compound	space group	case	theory	remark	net spin moment of the cell [μB]
Rh7Co	Fm-3m, cubic	neutral point defect V_Co, calculated in a cell of 32 atoms	r2SCAN	not the ground state; doubtful	14.14